First-principles data

FeNiI4 [P21/m], sheet, number of layers: 1
functional: rVV10
energy of cleavage: 0.30 J m-2

B1 MnO(110) surface, d_slab = 9.4 Å
functional: PBE
remark: not the ground state
net magnetic moment μ: 2.38 Bohr magnetons per atom

GeSiO4 [P21]
functional: PW91
remark: doubtful: it includes the strain energy of another functional's geometry
formation energy: -2.17 eV per atom

TiMoS2Se2 [P-6m2], neutral Mo-on-Ti antisite, 24-atom cell
functional: r2SCAN+D3(BJ)
near-Fermi-level density of states (DOS, window half-width ≈ 0.4 eV): 0.396 states/eV per atom